Relaxed structures from a DFT study of amorphous Ta36Si54C10; melt-quenched

They can include metastable forms, forms that only their symmetry keeps from distorting, and reference structures, such as a clean host or a free molecule. Many lattices were held, and may come from another functional. Learned potentials proposed many of the starting structures, and made any amorphous part.

A cell of the glass (14 C, 76 Si and 50 Ta atoms), relaxed in PBEsol with its volume free:
140
Lattice="12.6988 0 0 0 12.6988 0 0 0 12.6988" pbc="T T T"
Si 5.42 7.117 0.278
C 7.353 9.75 0.27
Si 8.656 2.593 0.362
Si 7.122 0.666 0.472
Si 1.129 4.258 0.519
Si 10.882 3.554 0.829
Ta 7.234 5.194 0.78
Ta 4.321 1.672 0.882
Si 4.745 4.228 1.179
Si 2.591 6.051 1.236
Si 1.39 10.634 1.212
Ta 11.315 10.341 1.252
Si 9.952 0.03 1.573
Si 1.851 2.22 1.613
Ta 0.648 8.08 1.628
Si 12.082 5.651 1.696
Ta 7.534 8.128 1.669
C 8.766 6.361 1.846
Si 3.434 8.397 1.763
C 9.346 9.472 1.814
Ta 4.151 10.92 1.757
Ta 7.833 11.076 1.853
Ta 0.004 0.223 2.017
Ta 10.42 7.711 2.207
Ta 7.043 2.653 2.399
C 6.214 4.616 2.627
Si 2.859 0.236 2.722
Ta 4.773 6.32 2.705
Si 5.892 0.033 2.784
Ta 12.457 3.111 2.925
Ta 9.828 4.851 2.878
C 11.192 11.75 2.868
Si 9.828 2.326 3.08
Si 5.824 9.373 3.134
Si 7.432 6.031 3.317
Si 1.708 9.757 3.322
Si 8.453 0.415 3.515
Si 4.667 2.133 3.522
Si 2.018 6.834 3.48
Ta 9.773 10.384 3.774
C 0.098 1.153 3.912
Si 2.309 2.775 3.949
Si 12.102 8.932 3.922
Si 3.333 4.855 4.337
Ta 12.043 6.24 4.256
Si 7.765 8.293 4.337
Si 4.078 11.159 4.41
Si 1.144 12.311 4.365
Ta 3.625 8.613 4.499
Si 7.16 11.169 4.509
Ta 10.909 0.484 4.599
Ta 5.929 4.323 4.788
Si 8.333 3.318 4.919
Si 10.013 7.782 4.889
Si 0.801 4.328 4.965
Ta 6.59 1.298 5.113
Ta 3.343 0.76 5.348
Si 5.442 6.782 5.324
Ta 10.836 3.618 5.351
Ta 0.562 1.932 5.806
Ta 8.151 5.966 5.752
Ta 5.97 9.3 5.833
Ta 0.958 10.074 5.788
Si 11.147 10.703 5.928
Ta 1.82 6.556 6.024
Si 8.662 12.35 5.992
C 2.52 8.712 6.283
Si 5.37 12.212 6.391
C 11.248 1.749 6.5
Si 4.785 2.628 6.604
Ta 8.776 9.661 6.597
Si 4.036 5.051 6.697
Ta 11.82 8.029 6.733
Si 12.03 5.475 6.812
C 2.048 1.19 7.029
Ta 3.619 10.425 7.073
Ta 9.195 1.796 7.197
Si 7.144 3.607 7.216
Si 1.567 12.086 7.324
Si 1.451 4.136 7.401
Si 9.53 4.504 7.354
Ta 3.933 7.64 7.523
Si 6.8 7.545 7.561
C 10.252 10.927 7.579
Ta 11.69 12.575 7.68
Si 6.712 10.873 7.831
Si 9.531 7.514 7.883
Si 1.409 8.331 7.851
Ta 6.454 1.112 8.224
Ta 11.757 3.202 8.196
Ta 3.648 0.825 8.277
Si 5.33 5.726 8.66
Si 0.313 10.306 8.712
Si 2.421 5.903 8.849
C 2.913 11.472 8.761
Ta 8.797 11.91 8.805
Si 1.386 2.011 8.856
Si 5.234 9.271 8.947
Ta 3.791 3.535 9.003
Ta 7.886 5.758 8.974
Si 12.299 6.174 9.207
Ta 10.604 9.671 9.306
Si 9.381 3.505 9.42
Si 10.466 1.284 9.592
Si 6.473 3.388 9.579
Ta 7.702 8.965 9.613
Ta 2.569 9.464 9.816
Ta 4.855 11.632 9.915
C 6.868 12.648 9.885
Si 10.016 7.126 10.2
Si 4.222 7.319 10.173
Si 0.097 8.369 10.208
Si 11.717 12.035 10.204
Ta 1.641 12.321 10.222
Ta 1.124 4.316 10.499
C 9.051 10.483 10.47
Ta 8.103 1.559 10.67
C 5.932 9.809 10.693
Si 3.869 1.246 10.866
Si 11.261 3.713 10.997
Si 8.185 4.432 11.218
Ta 5.498 5.257 11.163
Si 0.517 1.935 11.285
Si 7.674 7.03 11.412
Si 2.831 5.978 11.524
Ta 7.363 11.308 11.478
Si 3.488 3.531 11.616
Si 12.4 5.883 11.868
Si 10.043 11.55 11.91
Si 3.002 10.845 11.975
Si 1.97 8.323 12.12
Ta 10.875 1.307 12.193
Si 6.236 2.907 12.201
Ta 9.26 9.102 12.205
Si 12.695 11.91 12.311
Si 11.656 8.144 12.423
Si 5.054 12.241 12.411
Si 2.093 0.546 12.608
Ta 9.919 5.986 12.646
Si 5.545 9.498 12.559

A cell of the glass (14 C, 76 Si and 50 Ta atoms), relaxed in PBEsol with its volume free:
140
Lattice="12.72 0 0 0 12.72 0 0 0 12.72" pbc="T T T"
C 10.362 7.718 0.047
C 1.211 9.536 0.07
Si 0.589 2.853 0.267
Ta 8.203 8.03 0.294
Si 5.853 12.075 0.4
Si 7.942 0.592 0.621
Si 10.872 2.077 0.651
Si 9.332 3.837 0.83
Si 2.709 0.016 0.909
Si 1.292 6.373 0.919
Ta 2.928 8.427 0.854
Si 11.958 4.66 1.031
Si 7.259 2.79 1.114
Si 10.376 10.346 1.287
Ta 12.208 8.547 1.404
Ta 9.995 6.269 1.516
Si 4.046 10.869 1.455
C 11.199 12.102 1.509
Ta 7.876 10.871 1.565
Si 4.251 5.046 1.673
C 4.753 9.11 1.656
Ta 0.257 0.655 1.817
Si 4.015 1.975 1.781
Ta 6.991 5.496 1.828
Ta 1.477 10.531 2.115
C 8.232 7.24 2.367
Ta 9.773 0.655 2.544
Ta 6.185 0.813 2.577
Si 1.209 4.773 2.64
Ta 6.546 8.592 2.604
Si 1.899 2.474 2.91
Si 5.837 3.44 2.879
C 11.25 7.294 2.926
Si 11.692 2.582 3.136
Si 1.714 7.863 3.102
Ta 9.587 8.746 3.156
Si 9.024 4.477 3.404
Si 5.222 6.5 3.379
Ta 3.091 12.586 3.388
Ta 11.661 11.189 3.484
C 0.925 12.052 3.489
Ta 3.858 9.469 3.6
Ta 11.51 5.264 3.662
Si 6.42 10.983 3.667
Si 3.445 4.936 4.008
Si 9.011 11.243 3.995
Ta 12.222 8.339 4.511
Si 7.852 0.669 4.649
Si 9.668 2.311 4.615
Ta 4.339 2.462 4.631
Ta 7.754 6.639 4.573
Ta 0.476 0.975 4.788
Ta 7.23 3.232 5.016
Ta 1.189 5.873 4.969
Si 5.54 8.133 5.039
Si 7.763 9.288 4.961
Si 5.252 12.536 5.014
Ta 1.598 10.786 5.123
C 3.758 11.243 5.051
Si 2.022 3.306 5.288
Si 10.676 0.111 5.41
Si 12.221 3.433 5.413
Si 2.055 8.233 5.485
Si 9.849 7.998 5.669
Ta 5.342 5.461 5.813
Si 2.876 0.627 5.932
Si 11.496 6.295 6.041
Si 11.813 10.614 5.991
Ta 9.641 4.468 6.112
C 7.484 5.087 6.132
C 5.398 3.298 6.281
Ta 7.432 11.413 6.321
Ta 4.074 9.681 6.573
Si 3.006 6.043 6.739
Ta 8.853 1.481 7.021
C 4.547 7.269 6.962
Ta 5.7 1.333 7.087
Si 0.907 12.115 7.082
Si 1.041 4.526 7.281
Si 8.318 6.395 7.315
Ta 6.508 8.362 7.39
Si 1.461 9.529 7.446
C 5.925 10.366 7.444
Ta 1.104 2.043 7.455
Si 9.094 9.469 7.462
Si 11.186 2.937 7.559
Ta 3.644 3.537 7.595
Ta 0.571 6.992 7.689
Ta 6.775 3.963 7.87
Ta 11.472 0.444 8.113
Si 11.231 10.309 8.219
Si 4.981 11.766 8.167
Si 9.131 11.833 8.21
Si 3.268 0.989 8.382
Si 11.464 5.23 8.417
Si 5.328 6.121 8.395
Ta 3.292 7.862 8.712
Si 9.188 4.254 8.791
Si 2.34 5.324 9.108
Si 7.214 1.561 9.164
Si 3.026 10.489 9.163
C 0.186 1.708 9.271
Ta 7.119 10.571 9.274
Si 11.327 7.74 9.406
Si 4.96 2.372 9.485
Ta 1.272 12.464 9.649
Si 9.583 1.05 9.837
Ta 7.463 6.263 9.83
Si 8.756 8.521 9.908
Ta 0.451 9.565 9.86
Si 5.834 8.388 9.961
Si 1.23 7.152 10.217
Si 11.499 11.648 10.268
Ta 1.699 2.81 10.424
Ta 4.572 4.772 10.413
Si 10.017 5.895 10.393
Si 7.185 3.693 10.524
Si 12.086 4.205 10.628
Si 5.194 11.542 10.746
Si 7.752 12.57 10.815
Si 3.615 0.641 10.858
Si 9.78 3.241 10.973
Ta 11.835 1.459 11.057
Si 3.656 8.497 11.118
Si 1.505 5.135 11.536
Ta 10.722 9.367 11.514
Si 8.258 10.289 11.661
Ta 5.979 1.637 11.807
Ta 2.78 10.912 11.797
Ta 12.026 6.672 11.921
Si 1.337 0.673 12.018
Si 6.006 6.88 11.972
C 0.13 8.977 12.015
Si 3.63 2.771 12.218
Si 8.155 5.511 12.187
Ta 9.951 12.272 12.346
Si 3.546 6.219 12.41
Ta 5.702 9.562 12.485
Si 5.756 4.212 12.593
Ta 12.62 11.272 12.596

A cell of the glass (14 C, 76 Si and 50 Ta atoms), relaxed in PBEsol with its volume free:
140
Lattice="12.7244 0 0 0 12.7244 0 0 0 12.7244" pbc="T T T"
C 1.181 9.486 0.074
Ta 8.223 8.13 0.239
Si 0.611 2.818 0.288
Si 5.804 12.14 0.613
Si 7.93 0.67 0.7
Si 10.895 2.108 0.695
Si 9.299 3.844 0.804
Ta 2.939 8.391 0.825
Si 1.276 6.341 0.861
Si 2.738 0.049 0.997
Si 11.902 4.617 1.005
Si 7.199 2.914 1.114
Si 10.359 10.302 1.25
Ta 12.188 8.497 1.352
Ta 9.943 6.259 1.487
Si 3.992 10.822 1.529
Ta 7.883 10.898 1.546
C 11.19 12.067 1.531
Si 4.2 5.2 1.571
Ta 6.917 5.686 1.669
C 4.753 9.068 1.666
Ta 0.258 0.598 1.831
Si 4.053 1.93 1.802
Ta 1.462 10.464 2.137
C 8.22 7.306 2.3
Ta 9.782 0.647 2.567
Si 1.158 4.732 2.585
Ta 6.564 8.647 2.629
Ta 6.267 0.962 2.671
Si 1.906 2.447 2.885
C 11.241 7.232 2.864
Si 6.112 3.705 3.042
Si 11.699 2.544 3.142
Si 1.77 7.76 3.054
Ta 9.614 8.72 3.12
Si 8.933 4.387 3.362
Si 5.182 6.572 3.357
Ta 11.671 11.156 3.476
C 0.939 12.002 3.516
Ta 3.095 12.546 3.497
Ta 11.47 5.216 3.641
Ta 3.899 9.351 3.644
Si 6.476 11.038 3.692
Si 3.437 4.891 3.865
Si 9.045 11.203 3.948
Ta 12.283 8.25 4.412
Ta 4.439 2.526 4.516
Ta 7.787 6.583 4.51
Si 7.981 0.595 4.651
Si 9.788 2.233 4.707
Ta 0.517 0.94 4.799
Ta 1.2 5.82 4.927
Si 7.77 9.249 4.964
C 3.751 11.13 5.046
Ta 7.313 3.067 5.146
Ta 1.589 10.721 5.131
Si 5.227 12.453 5.116
Si 2.071 3.284 5.247
Si 5.589 8.028 5.189
Si 12.28 3.424 5.398
Si 2.061 8.188 5.46
Si 10.745 12.707 5.529
Si 9.918 7.982 5.598
Ta 5.34 5.308 5.699
Si 11.754 10.286 5.898
Si 2.957 0.988 5.96
Si 11.516 6.259 6.008
Ta 9.647 4.441 6.12
C 7.474 5.052 6.101
C 5.447 3.196 6.318
Ta 7.509 11.379 6.313
Ta 4.102 9.623 6.58
Si 3.063 5.99 6.706
C 4.682 7.281 6.918
Si 0.742 12.103 7.035
Ta 8.901 1.426 7.076
Ta 5.608 1.25 7.18
Si 1.083 4.503 7.246
Si 8.294 6.386 7.263
Si 9.209 9.505 7.297
C 5.904 10.482 7.408
Ta 1.033 2.033 7.471
Si 11.178 2.91 7.515
Ta 3.635 3.46 7.542
Si 1.536 9.534 7.462
Ta 0.634 6.975 7.62
Ta 6.688 8.527 7.632
Ta 6.805 3.948 7.893
Ta 11.43 0.474 8.239
Si 11.313 10.436 8.19
Si 4.697 11.701 8.16
Si 5.437 6.153 8.286
Si 9.141 11.794 8.291
Si 11.476 5.223 8.368
Si 3.203 0.992 8.472
Ta 3.313 7.791 8.687
Si 9.195 4.288 8.825
Si 2.361 5.297 9.085
Si 7.191 1.534 9.232
C 0.193 1.698 9.338
Si 3.021 10.381 9.293
Ta 6.895 10.944 9.31
Si 11.488 7.695 9.36
Si 4.921 2.369 9.533
Si 8.669 8.739 9.645
Ta 1.23 12.43 9.651
Ta 7.468 6.381 9.783
Ta 0.465 9.608 9.839
Si 9.559 1.13 9.93
Si 5.867 8.547 10.062
Si 1.196 7.16 10.18
Ta 4.619 4.814 10.306
Si 9.986 6.043 10.301
Si 11.456 11.645 10.339
Ta 1.705 2.794 10.452
Si 7.161 3.743 10.53
Si 12.067 4.179 10.576
Si 3.527 0.752 10.971
Si 9.797 3.281 11.015
Si 5.17 11.759 11.012
Si 7.757 12.703 10.99
Ta 11.857 1.425 11.128
Si 3.647 8.587 11.075
Ta 10.671 9.318 11.425
Si 1.455 5.133 11.486
Si 8.24 10.355 11.576
Ta 5.921 1.701 11.896
Ta 11.992 6.625 11.886
Ta 2.724 10.93 11.87
Si 6.021 6.919 11.977
C 0.113 8.923 11.979
Si 1.309 0.545 12.068
Si 8.184 5.567 12.103
Si 3.504 6.264 12.245
Si 3.581 2.912 12.336
Ta 9.934 12.317 12.417
Ta 5.687 9.639 12.533
Si 5.694 4.296 12.557
Ta 12.557 11.184 12.632
C 10.331 7.683 12.699

A cell of the glass (14 C, 76 Si and 50 Ta atoms), relaxed in PBEsol with its volume free:
140
Lattice="12.7214 0 0 0 12.7214 0 0 0 12.7214" pbc="T T T"
Si 10.295 6.34 0.088
Si 6.173 6.73 0.07
Si 8.096 10.899 0.063
Ta 2.313 6.154 0.352
Si 10.152 9.172 0.434
Ta 4.301 8.568 0.461
Si 4.918 0.08 0.664
Si 5.989 2.398 0.726
Si 7.106 4.607 0.748
C 9.811 10.98 0.718
Ta 0.416 0.052 0.824
Si 9.263 1.31 0.797
C 6.636 11.877 0.88
Si 6.723 9.308 1.229
Si 8.514 7.731 1.349
Ta 1.585 9.328 1.549
Si 11.528 1.96 1.64
Si 2.003 1.93 1.727
Si 11.423 4.342 1.702
C 3.522 10.27 1.732
Si 1.09 4.529 2.03
Si 3.769 4.469 2.17
Ta 9.088 5.358 2.223
Ta 7.257 0.743 2.253
Si 0.612 6.86 2.292
Si 11.876 8.753 2.358
Ta 2.656 12.168 2.409
Si 5.637 7.422 2.497
Ta 10.44 12.31 2.47
Ta 5.401 11.042 2.595
Si 8.684 2.883 2.688
Si 3.168 7.217 2.658
Si 0.15 11.157 2.781
Ta 4.489 1.556 2.873
Si 5.994 5.093 3.081
Si 8.157 11.357 3.272
Si 10.21 7.396 3.439
Ta 7.589 8.845 3.635
Ta 0.216 1.017 3.696
Si 3.178 9.852 3.661
Si 10.158 9.963 3.708
Ta 2.222 3.274 3.942
Si 10.502 1.901 3.966
Si 6.632 2.694 4.044
Si 10.91 5.13 4.161
Si 7.81 6.291 4.296
Si 6.171 0.232 4.501
Ta 1.46 8.068 4.484
Si 12.482 3.453 4.557
Si 2.529 0.862 4.674
Si 3.975 4.892 4.689
Si 11.465 11.918 4.84
Si 5.79 9.912 5.026
Ta 8.683 0.561 5.117
Ta 5.334 7.277 5.064
Ta 1.287 11.172 5.128
Ta 4.108 11.773 5.233
Ta 8.935 3.809 5.25
Si 1.349 5.409 5.253
Si 12 9.426 5.341
Si 11.911 6.952 5.381
Si 8.233 10.54 5.544
Ta 4.566 2.206 5.694
Ta 6.259 4.604 5.796
Ta 9.614 8.355 5.847
Si 3.038 9.409 6.134
Si 3.048 6.765 6.159
Si 0.542 0.569 6.378
Ta 11.148 2.183 6.497
Si 7.183 2.282 6.583
Si 2.244 2.932 6.629
Si 8.065 6.277 6.624
Si 7.192 8.491 6.789
C 8.646 11.968 6.754
Si 10.486 12.271 6.911
Si 0.043 4.185 7.016
C 9.822 3.716 7.142
Ta 6.617 12.556 7.093
Si 0.804 9.518 7.223
Ta 10.532 5.889 7.34
Si 4.202 4.287 7.426
Si 3.987 0.215 7.517
Ta 5.156 9.842 7.594
Ta 5.673 6.552 7.808
Si 0.138 7.153 7.969
Ta 2.068 5.442 8.219
Si 3.438 7.892 8.226
Si 10.705 8.589 8.225
Ta 8.577 10.401 8.186
Ta 8.004 4.335 8.33
Ta 1.594 11.724 8.376
Ta 0.647 1.942 8.505
C 3.651 11.269 8.514
Ta 5.385 2.299 8.586
C 12.425 5.237 8.608
C 6.612 11.106 8.695
Si 11.004 0.947 8.761
Si 11.189 10.96 8.814
Ta 8.45 7.469 8.98
Si 7.809 1.275 9.137
Ta 10.742 3.632 9.052
Si 2.966 1.441 9.321
C 9.532 5.542 9.355
C 8.765 2.853 9.657
Si 5.752 4.884 9.796
Si 5.647 8.234 9.799
Ta 0.093 9.222 9.769
Ta 5.171 12.159 9.761
Si 3.374 3.854 9.927
Ta 3.23 9.775 9.93
Si 9.422 12.178 10.079
Ta 11.277 6.396 10.193
C 6.265 1.39 10.27
C 12.033 2.301 10.314
Ta 0.657 4.15 10.445
Ta 3.637 6.555 10.404
Si 7.377 10.905 10.469
C 1.46 11.002 10.472
Ta 12.498 12.541 10.483
Si 1.073 6.759 10.574
Si 10.258 8.732 10.743
Si 8.481 5.763 10.987
Ta 9.895 1.788 11.077
Ta 7.21 3.278 11.128
Ta 4.461 1.739 11.438
Si 5.315 10.133 11.422
Si 2.087 0.764 11.625
Ta 7.604 8.519 11.59
Si 2.059 8.522 11.811
Ta 7.217 0.452 11.921
Si 12.68 2.225 12.109
Si 0.389 10.517 12.137
Ta 4.718 4.454 12.297
Si 2.348 3.281 12.381
C 4.338 6.524 12.433
Ta 3.056 11.192 12.399
Si 12.532 5.325 12.46
Si 10.801 12.255 12.509
Ta 12.344 8.008 12.551
Si 9.347 3.84 12.7
